When P4/nmm Bi2OS2(001) on Pnma SrZrO3(010) is calculated with r²SCAN+rVV10 with HSE06 band edges, the valence band offset E$_v$(Bi$_2$OS$_2$) − E$_v$(SrZrO$_3$) is 1.99 eV and the conduction band offset E$_c$(Bi$_2$OS$_2$) − E$_c$(SrZrO$_3$) is -2.65 eV.
We ran DFT-r2SCAN on Cs5Au4F (I4) and found that its V$_{zz}$ at the Au nucleus is -1.59 ×10²¹ V/m², its η of the EFG at Au is 0.87, its absolute value of the nuclear quadrupole coupling constant of gold is 21.0 MHz and its highest NQR transition frequency for Au is 11.8 MHz.
We ran r²SCAN + spin-orbit coupling on CoCa$_2$C (I-42d) and found that its anisotropy constant K is 0.058 MJ/m³ and its magnetic anisotropy energy (MAE) is 0.032 meV per magnetic atom.
We ran r²SCAN + spin-orbit coupling on valence-band holes in mercury sulfide (HgS) (P6$_3$/m) (remark: The undoped crystal's own electrons and holes change the coefficient by 10 μV/K or more up to 10¹⁸ per cm³ at 300 K, up to 10¹⁹ at 600 K and up to 10²⁰ at 900 K, and the second set's often at heavier doping and lower temperature too. Those values, of which some even have their sign reversed, hang on the gap, and on giving electrons and holes the same relaxation time. r2SCAN usually makes a gap too narrow. HSE06 gives these bands a gap of 0.67 eV) and found that its Seebeck coefficient S at T = 300 K and doping concentration 1e+21 cm⁻³ is 8 μV/K.
We ran r²SCAN+rVV10 on AuGdBaSe$_3$ (Cmcm) and found that its V$_{zz}$ at the Au nucleus is -8.43 ×10²¹ V/m², its η of the EFG at Au is 0.87, its absolute value of the nuclear quadrupole coupling constant of gold is 111 MHz and its highest NQR transition frequency for Au is 62.4 MHz.
We ran r²SCAN+rVV10 on a titanium aluminide (101)/lithium aluminate (100) stack (remark: this method failed a lab check: a work of adhesion's change between two substrates) and found that its work of interfacial separation per unit area is 1.48 J/m2, its effective work of adhesion min(W$_{sep}$, 2γ_metal) is 1.48 J/m2 and its contact angle (CA) is 106 °.
When Ag$_6$RaF$_{12}$ (R-3m) is calculated with r²SCAN shifted to the HSE06 gap, the refractive index at a wavelength of 589 nm is 0.93.
We ran HSE06 + spin-orbit coupling on valence-band holes in Zn$_5$Se$_4$S (P3m1) and found that its maximum power factor per unit relaxation time (PF/τ) at 300 K is 3.0 ×10¹⁰ W/(m K² s), its maximum power factor per unit relaxation time (PF/τ) at 600 K is 12 ×10¹⁰ W/(m K² s) and its maximum power factor per unit relaxation time (PF/τ) at 900 K is 25 ×10¹⁰ W/(m K² s).
We ran r²SCAN + spin-orbit coupling on Zr$_2$La$_2$O$_5$Se$_2$ (I4/mmm) and found that its intrinsic thermopower at 900 K is -122 μV/K.
We ran r²SCAN+rVV10 on AuBi$_{2}$Te (R$\bar{3}$m, #166) and found that its V$_{zz}$ at the Au nucleus is 4.97 ×10²¹ V/m², its η of the EFG at Au is 0.00, its absolute value of the nuclear quadrupole coupling constant of gold is 65.7 MHz and its highest NQR transition frequency for Au is 32.8 MHz.
When PtZnSr$_3$O$_6$ (R-3c) is calculated with DFT-r2SCAN, the average linear thermal expansion coefficient at 100 K is 8.3 ×10⁻⁶ K⁻¹, the average linear thermal expansion coefficient at 200 K is 12.2 ×10⁻⁶ K⁻¹, the average linear thermal expansion coefficient at 300 K is 13.6 ×10⁻⁶ K⁻¹, the average linear thermal expansion coefficient at 400 K is 14.3 ×10⁻⁶ K⁻¹, the average linear thermal expansion coefficient at 500 K is 14.7 ×10⁻⁶ K⁻¹ and the average linear thermal expansion coefficient at 700 K is 15.0 ×10⁻⁶ K⁻¹.
When W on the Sb site (W$_{\mathrm{Sb}}$) in Al$_3$Sr$_3$Ge$_2$SbO$_{14}$ (P321) (at the chemical potential limit most favorable to the defect) is calculated with r²SCAN with HSE06 band edges, the formation energy ΔE$_f$ with the Fermi level at the center of the bandgap is -0.14 eV.